Calculated properties

Q: What does r²SCAN give for Sc3Zn5 in I4/mmm?
A: The orbital-resolved DOS at E_F for Sc 3d (eV⁻¹ per Sc atom) is 0.45 and the orbital-resolved DOS at E_F for Zn 3d (eV⁻¹ per Zn atom) is 0.006.

Task: estimate the r²SCAN result for ordered V3Sn0.75Si0.25 in Pmmm, no. 47.
Answer: orbital-resolved DOS at E_F for V 3d (eV⁻¹ per V atom) 1.03, orbital-resolved DOS at E_F for Sn 5s (eV⁻¹ per Sn atom) 0.010, orbital-resolved DOS at E_F for Sn 5p (eV⁻¹ per Sn atom) 0.13 and orbital-resolved DOS at E_F for Si 3p (eV⁻¹ per Si atom) 0.11

Q: What does r²SCAN give for Ru5Al4Si in P4/mmm, no. 123?
A: The orbital-resolved DOS at E_F for Ru 4d (eV⁻¹ per Ru atom) is 1.11, the orbital-resolved DOS at E_F for Al 3p (eV⁻¹ per Al atom) is 0.15 and the orbital-resolved DOS at E_F for Si 3p (eV⁻¹ per Si atom) is 0.11.

Task: estimate the r²SCAN result for La2YIr4Ge3 in P-4m2, no. 115.
Answer: orbital-resolved DOS at E_F for La 5d (eV⁻¹ per La atom) 0.54, orbital-resolved DOS at E_F for La 4f (eV⁻¹ per La atom) 0.074, orbital-resolved DOS at E_F for Y 4d (eV⁻¹ per Y atom) 0.52, orbital-resolved DOS at E_F for Ir 5d (eV⁻¹ per Ir atom) 0.33, orbital-resolved DOS at E_F for Ge 4s (eV⁻¹ per Ge atom) 0.032 and orbital-resolved DOS at E_F for Ge 4p (eV⁻¹ per Ge atom) 0.32

Task: estimate the r²SCAN result for NpRh3H in Pm-3m, no. 221.
Answer: orbital-resolved DOS at E_F for Np 6d (eV⁻¹ per Np atom) 0.21, orbital-resolved DOS at E_F for Np 5f (eV⁻¹ per Np atom) 0.38, orbital-resolved DOS at E_F for Rh 4d (eV⁻¹ per Rh atom) 1.08 and orbital-resolved DOS at E_F for H 1s (eV⁻¹ per H atom) 0.015

Q: What does r²SCAN+rVV10 give for CaBi3Se6 in P2_1/m, no. 11?
A: The orbital-resolved DOS at E_F for Ca 3d (eV⁻¹ per Ca atom) is 0.072, the orbital-resolved DOS at E_F for Bi 6s (eV⁻¹ per Bi atom) is 0.13, the orbital-resolved DOS at E_F for Bi 6p (eV⁻¹ per Bi atom) is 0.045 and the orbital-resolved DOS at E_F for Se 4p (eV⁻¹ per Se atom) is 0.52.

Q: What does r²SCAN give for Y2Co2In in Immm, no. 71?
A: The orbital-resolved DOS at E_F for Y 4d (eV⁻¹ per Y atom) is 0.58, the orbital-resolved DOS at E_F for Co 3d (eV⁻¹ per Co atom) is 0.86, the orbital-resolved DOS at E_F for In 5s (eV⁻¹ per In atom) is 0.038 and the orbital-resolved DOS at E_F for In 5p (eV⁻¹ per In atom) is 0.51.

Q: What does r²SCAN give for CaNiPdSi2 in I-4m2, no. 119?
A: The orbital-resolved DOS at E_F for Ca 3d (eV⁻¹ per Ca atom) is 0.38, the orbital-resolved DOS at E_F for Ni 3d (eV⁻¹ per Ni atom) is 0.77, the orbital-resolved DOS at E_F for Pd 4d (eV⁻¹ per Pd atom) is 0.32 and the orbital-resolved DOS at E_F for Si 3p (eV⁻¹ per Si atom) is 0.45.

Q: What does r²SCAN give for TaMo3 in Cmmm, no. 65?
A: The orbital-resolved DOS at E_F for Ta 5d (eV⁻¹ per Ta atom) is 0.26 and the orbital-resolved DOS at E_F for Mo 4d (eV⁻¹ per Mo atom) is 0.42.

Q: What does r²SCAN give for Cu2Au5Zn in I4/mmm, no. 139?
A: The orbital-resolved DOS at E_F for Cu 3d (eV⁻¹ per Cu atom) is 0.092, the orbital-resolved DOS at E_F for Au 5d (eV⁻¹ per Au atom) is 0.096 and the orbital-resolved DOS at E_F for Zn 3d (eV⁻¹ per Zn atom) is 0.004.

Task: estimate the r²SCAN result for Sr8Mg2Ag in C2/m, no. 12.
Answer: orbital-resolved DOS at E_F for Sr 4d (eV⁻¹ per Sr atom) 1.22 and orbital-resolved DOS at E_F for Ag 4d (eV⁻¹ per Ag atom) 0.029

Q: What does r²SCAN give for Sm3Cu4Ge4 in Immm?
A: The orbital-resolved DOS at E_F for Sm 5d (eV⁻¹ per Sm atom) is 0.32, the orbital-resolved DOS at E_F for Cu 3d (eV⁻¹ per Cu atom) is 0.086, the orbital-resolved DOS at E_F for Ge 4s (eV⁻¹ per Ge atom) is 0.011 and the orbital-resolved DOS at E_F for Ge 4p (eV⁻¹ per Ge atom) is 0.18.

Q: What does r²SCAN give for LaPdAgAu in R3m?
A: The orbital-resolved DOS at E_F for La 5d (eV⁻¹ per La atom) is 0.67, the orbital-resolved DOS at E_F for La 4f (eV⁻¹ per La atom) is 0.056, the orbital-resolved DOS at E_F for Pd 4d (eV⁻¹ per Pd atom) is 0.13, the orbital-resolved DOS at E_F for Ag 4d (eV⁻¹ per Ag atom) is 0.045 and the orbital-resolved DOS at E_F for Au 5d (eV⁻¹ per Au atom) is 0.053.

Task: estimate the r²SCAN result for LaGaC in C2/m.
Answer: orbital-resolved DOS at E_F for La 5d (eV⁻¹ per La atom) 0.32, orbital-resolved DOS at E_F for La 4f (eV⁻¹ per La atom) 0.062, orbital-resolved DOS at E_F for Ga 4s (eV⁻¹ per Ga atom) 0.005, orbital-resolved DOS at E_F for Ga 4p (eV⁻¹ per Ga atom) 0.11 and orbital-resolved DOS at E_F for C 2p (eV⁻¹ per C atom) 0.12

Q: What does r²SCAN give for Sc4PTe2S in P2/m, no. 10?
A: The orbital-resolved DOS at E_F for Sc 3d (eV⁻¹ per Sc atom) is 0.78, the orbital-resolved DOS at E_F for P 3p (eV⁻¹ per P atom) is 0.045, the orbital-resolved DOS at E_F for Te 5s (eV⁻¹ per Te atom) is 0.005, the orbital-resolved DOS at E_F for Te 5p (eV⁻¹ per Te atom) is 0.081 and the orbital-resolved DOS at E_F for S 3p (eV⁻¹ per S atom) is 0.035.

Q: What does r²SCAN give for MoCr2Ge in P4_2/mmc, no. 131?
A: The orbital-resolved DOS at E_F for Mo 4d (eV⁻¹ per Mo atom) is 0.76, the orbital-resolved DOS at E_F for Cr 3d (eV⁻¹ per Cr atom) is 0.65, the orbital-resolved DOS at E_F for Ge 4s (eV⁻¹ per Ge atom) is 0.023 and the orbital-resolved DOS at E_F for Ge 4p (eV⁻¹ per Ge atom) is 0.15.